Computed values

Within PBEsol, hexagonal YPt4Al4 (space group P6_3/mmc, no. 194) is found to have a formation enthalpy of -1.06 eV/atom. K3Mo10O30 (space group C2/m) was studied in r2SCAN+rVV10, where its shear modulus of elasticity equals 40 GPa and its elastic modulus (E) equals 98 GPa. Within r²SCAN, stannite Cu2CdSnTe4 is found to have a calculated density of 5.96 g/cm³ and a cohesive energy (E_coh) of 2.92 eV/atom. Experiment gives it a density of 6.127 g/cm³ (stannite, 300 K, X-ray). Within HSE06, rhombohedral Li2Mo3Se4 (space group R-3, no. 148) is found to have a computed band-gap energy of 2.04 eV. tetragonal Lu2O3 (lutetium(III) oxide) (space group P-4m2, no. 115) was studied in r²SCAN, where its net spin moment equals 0.00 Bohr magnetons per atom. Within G0W0@r2SCAN, tetragonal NaBaTeF (space group P4/nmm, no. 129) is found to have a computed smallest vertical QP gap minus fundamental QP gap (G₀W₀ without e–h interaction) of 0.00 eV. orthorhombic KSrI3 (space group Pnma, no. 62) was studied in HSE06, where its computed min. direct gap equals 5.01 eV. Within r2SCAN+rVV10, RbZn3As3 (space group Pm-3n) is found to have a net spin moment of 0.00 Bohr magnetons per atom.